Crystal	Space group	Functional	Bulk modulus B0 [GPa]
Zr2TiMo4CrN3	P4/mmm, tetragonal	DFT (r2SCAN)	236